Simulation summary

Crystal & Symmetry & System & Functional & Remark & Result \\
\hline
HfRh6SiP3 & #174 & C-for-P substitution (CP), 11.1% C-doped & r2SCAN meta-GGA & - & N(E) within ~0.4 eV of E_F 0.423 states/eV per atom \\
tungsten titanium vanadium oxide W2TiVO8 & #25 & neutral W monovacancy (v_{W}) (site 2 of 2), supercell size: 24 atoms & WC & - & N(E) within ~0.4 eV of E_F 0.271 states/eV per atom; spin polarization near the Fermi level 27.04 %; total spin moment m_s of the cell 2.847 μB; maximum local spin moment 0.961 μB \\
rubidium silver bromide RbAgBr3 & #87 & neutral Br monovacancy (VBr) (4-fold site), supercell size: 30 atoms & DFT-LDA & - & N(E) within ~0.4 eV of E_F 0.322 states/eV per atom \\
ZrGa2-type TiAl2 & - & - & mBEEF & - & N(E) within ~0.4 eV of E_F 0.437 states/eV per atom \\
Au-Sn compound Au2Sn3 & #194 & - & DFT (PBEsol) & doubtful & N(E) within ~0.4 eV of E_F 0.390 states/eV per atom \\
W & Pm-3n & Al substituting for W (12-fold site), 1 in 32 & DFT-LDA & - & N(E) within ~0.4 eV of E_F 0.481 states/eV per atom \\
thallium copper titanium telluride TlCuTiTe3 & #2 & neutral Te-on-Ti antisite (TeTi), supercell size: 36 atoms & DFT (PBEsol) & - & N(E) within ~0.4 eV of E_F 0.342 states/eV per atom \\
Ag-Au-Sn compound AgAuSn & #216 & neutral Sn-on-Ag antisite (SnAg), supercell size: 24 atoms & r2SCAN meta-GGA & - & N(E) within ~0.4 eV of E_F 0.352 states/eV per atom \\
ordered W0.25Mo0.75S0.5Te1.5 & #6 & - & rVV10 & - & N(E) within ~0.4 eV of E_F 0.373 states/eV per atom \\
Mo3VS6Se2 & P3m1 & neutral S-on-Se antisite (site 1 of 2), 36-atom cell & r2SCAN+D3(BJ) & - & N(E) within ~0.4 eV of E_F 0.124 states/eV per atom; spin polarization near the Fermi level -41.21 %; total spin moment m_s of the cell 2.829 μB; maximum local spin moment 0.946 μB \\
Hf5ZrC3N3 & #156 & neutral Hf monovacancy (VHf) (site 1 of 5), supercell size: 36 atoms & HSEsol & - & N(E) within ~0.4 eV of E_F 0.162 states/eV per atom \\
yttrium platinum aluminum silicide Y3PtAl3Si2 & #189 & neutral Y-on-Al antisite (YAl), supercell size: 27 atoms & HISS & - & N(E) within ~0.4 eV of E_F 0.304 states/eV per atom \\
molybdenum gallium selenide Mo4GaSe8 & #119 & Te-for-Se substitution (TeSe) (3-fold site), sublattice concentration 1/16 & BEEF-vdW & doubtful: the cells may differ in a second way, such as a distortion that only some of them made, so their differences needn't come from the stated change & N(E) within ~0.4 eV of E_F 0.397 states/eV per atom; spin polarization near the Fermi level -11.72 %; total spin moment m_s of the cell 1.938 μB; maximum local spin moment 0.232 μB \\
NbWS2Te2 & - & neutral S-on-Te antisite (STe) (next to 2 Nb and 1 W) in a sheet, supercell size: 36 atoms & r2SCAN+SOC & - & N(E) within ~0.4 eV of E_F 0.466 states/eV per atom \\
Ca-Mg-La compound CaMg6La & #187 & neutral Mg-on-La antisite (MgLa), supercell size: 48 atoms & DFT (PBEsol) & - & N(E) within ~0.4 eV of E_F 0.731 states/eV per atom \\
KCuF3 & Pm-3m & Cl substituting for F, 4.17% Cl & HSE06 hybrid DFT & doubtful: the cells may differ in a second way, such as a distortion that only some of them made, so their differences needn't come from the stated change & N(E) within ~0.4 eV of E_F 0.192 states/eV per atom \\
Zr3Ir2NiZn2Ga & #8 & Hf-for-Zr substitution (HfZr) (site 1 of 2), sublattice concentration 1/9 & r2SCAN meta-GGA & - & N(E) within ~0.4 eV of E_F 0.612 states/eV per atom \\
W3VS5Se3 & P3m1 & - & rVV10 & - & N(E) within ~0.4 eV of E_F 0.173 states/eV per atom; spin polarization near the Fermi level -24.71 %; maximum local spin moment 0.791 μB \\
Hf-Nb-V compound Hf3NbV8 & #8 & - & DFT (PBEsol) & doubtful: it relaxed to a cell whose proportions differ from the given one's by over 8% & N(E) within ~0.4 eV of E_F 1.696 states/eV per atom \\
francium rubidium oxide FrRbO4 & #12 & Cl-for-O substitution (ClO) (site 1 of 2), sublattice concentration 1/16 & DFT (PBEsol) & - & N(E) within ~0.4 eV of E_F 1.264 states/eV per atom \\
YRu3AlSn & P-6m2 & Cd substituting for Al, 1 in 6 & DFT (PBEsol) & - & N(E) within ~0.4 eV of E_F 1.150 states/eV per atom \\
lutetium palladium silicide LuPd2Si2 & #139 & Au-for-Pd substitution (AuPd), sublattice concentration 1/10 & rev-vdW-DF2 & - & N(E) within ~0.4 eV of E_F 0.460 states/eV per atom \\
Mg-Y-Ir compound MgYIr4 & #216 & neutral Ir-on-Mg antisite (IrMg), supercell size: 24 atoms & HSE06 hybrid DFT & - & N(E) within ~0.4 eV of E_F 0.597 states/eV per atom \\
Sc6PTe3Se2 & C2/m & - & HISS & - & N(E) within ~0.4 eV of E_F 0.338 states/eV per atom \\